According to HSE06 on r2SCAN geometries, a Zn atom (bonded to 4 O; 3.17 Å from the defect) at interstitial H (charge -1; as H on metal; nearest metals Ga at 1.6 Å, Zn at 1.9 Å, Zn at 2.3 Å, In at 3.0 Å and Zn at 3.2 Å) in amorphous In-Ga-Zn-O (In:Ga:Zn = 1:1:2) (remark: such values missed their lab check; a learned potential made the glass; usually not the lowest form at this charge; includes a lasting rearrangement of the glass) has a ⁶⁷Zn C_Q of 21.9 MHz.
According to HSE06 (relaxed in HSE06), an O vacancy with one H inside, in amorphous InZnO (cation ratio In:Zn = 1:3) (Fermi level at the conduction-band minimum, relative to ½O$_{2}$ and ½H$_{2}$) (remark: a learned potential made the glass; not checked against measurements) has a σ(E$_{f}$) over sites, q = +1 of 0.35 eV.
According to DFT (r2SCAN), a Zn atom (with a share of the trapped electrons; neighbours O at 1.96, 2.01 and 2.12 Å; nearest metal Ga at 2.35 Å; 2.63 Å from the defect) at interstitial H (charge -1; as a hydroxyl; nearest metals Zn at 2.3 Å, Zn at 2.5 Å, Ga at 2.6 Å, Zn at 2.6 Å and Ga at 2.7 Å) in InGaZnO$_{4}$ in the amorphous phase (remark: a learned potential made the glass; metals trap two of the electrons, and in HSE06 such forms are almost never as stable as charge +1) has an increase in s-electron count within the atomic sphere relative to the same atom without the defect of 0.09.
At the transition-state theory on r2SCAN+rVV10 level, MoO2Br2 adsorbed on a full inhibitor layer of acetic acid (bound by AcOH + NH2* → C2H3O2* + NH3; 4.3 per nm²), less one molecule per cell, on amorphous Si3N4 with 4.3 NH2 and 4.3 NH per nm² (1.16 nm² cell, gas at 10 Pa) (remark: not checked against measurements; one patch of a glass that a learned potential made; the slab has a lower form; with estimated vibrations) shows a lg θ$_{eq}$ for molecular adsorption at 400 °C, with no reactions considered of -3.7.